Calculated properties

Sn3Pb3C4Ge2 (Pmm2) / BEEF-vdW / N(E) within ~0.4 eV of E_F 0.189 states/eV per atom
Ni3Cu6Sn2Bi (P3m1) / rVV10 / N(E) within ~0.4 eV of E_F 0.406 states/eV per atom
AlGa5N2Sb4 (P3m1) / r²SCAN / N(E) within ~0.4 eV of E_F 0.132 states/eV per atom
Al9Cu4Pt2 (P-3m1) / GGA-PBEsol / N(E) within ~0.4 eV of E_F 0.242 states/eV per atom
Nb10PdPt (C2/m) / r²SCAN+SOC / N(E) within ~0.4 eV of E_F 0.883 states/eV per atom
Bi3NiCo2La9 (P-3m1), +1.2% uniaxial strain parallel to [1-100] / GGA-PBEsol (remark: doubtful: the cells may differ in a second way, such as a distortion that only some of them made, so their differences needn't come from the stated change) / N(E) within ~0.4 eV of E_F 0.975 states/eV per atom
GaAl3Ru4V4Nb4 (P-43m), using the Nb4Mn4Ru4Al3Ga cell parameters / optB88-vdW / N(E) within ~0.4 eV of E_F 0.576 states/eV per atom / spin polarization around the Fermi energy 3.50 % / largest local magnetic moment (spin contribution) 2.028 μB
CoRh3Cu4Al8 (Imm2), -0.75% biaxial strain in the (001) plane / GGA-PBEsol / N(E) within ~0.4 eV of E_F 0.124 states/eV per atom / strain energy 1.935 meV per atom / average in-plane stress (σ_xx + σ_yy)/2 (tensile > 0) -2.886 GPa
orthorhombic Re2U, +1% (001) biaxial strain / HSE12s / N(E) within ~0.4 eV of E_F 0.825 states/eV per atom
Cu5Au (Pmmn), +1.5% uniaxial strain parallel to [001] / r²SCAN / N(E) within ~0.4 eV of E_F 0.284 states/eV per atom / strain energy 0.939 meV per atom / stress along the uniaxial loading direction (positive for tension) 1.840 GPa
Mo2W2RuTa (I4/mmm) / GGA-PBEsol / N(E) within ~0.4 eV of E_F 0.970 states/eV per atom
NbTiO4 (C2/m) / LDA+U (remark: doubtful: the average over energy may be far from the value at the Fermi level itself, and can even change the other way) / N(E) within ~0.4 eV of E_F 0.453 states/eV per atom
CoFe9Mn2 (P-6m2), -4.5% strain along [0001], no Poisson relaxation / GGA-PBEsol / N(E) within ~0.4 eV of E_F 1.185 states/eV per atom / largest local magnetic moment (spin contribution) 0.000 μB
C8H4As2 (P21/c) / r²SCAN+D3(BJ) (remark: doubtful) / N(E) within ~0.4 eV of E_F 0.022 states/eV per atom
Al2CuNiRu2 (P4mm) / LAK / N(E) within ~0.4 eV of E_F 0.807 states/eV per atom
Ag4Pt4ScY3 (Cm) / r²SCAN / N(E) within ~0.4 eV of E_F 0.455 states/eV per atom
ZnBeSi2P4 (Ama2) / GGA-PBEsol / N(E) within ~0.4 eV of E_F 0.080 states/eV per atom / ΔE vs. I-4 order 65.66 meV per atom
AlMo3C2 MAX phase, using the Mo3GaC2 cell parameters / vdW-DF2 / N(E) within ~0.4 eV of E_F 0.735 states/eV per atom
Hf2CN (P4/mmm) / HSE / N(E) within ~0.4 eV of E_F 0.174 states/eV per atom
Al3Ti5C (P63/mcm) / GGA-PBEsol / N(E) within ~0.4 eV of E_F 0.884 states/eV per atom
Fe2As2O7 (P21/c), using the Fe2P2O7 cell parameters / TASK / N(E) within ~0.4 eV of E_F 0.226 states/eV per atom / spin polarization around the Fermi energy -92.55 % / largest local magnetic moment (spin contribution) 3.723 μB
PbGe11Si2 (R3m) / GGA-PBEsol / N(E) within ~0.4 eV of E_F 0.120 states/eV per atom
RhCr (Amm2) / DFT-LDA / N(E) within ~0.4 eV of E_F 0.990 states/eV per atom
Au3Pd4Mo (I4/mmm) / r²SCAN / N(E) within ~0.4 eV of E_F 0.776 states/eV per atom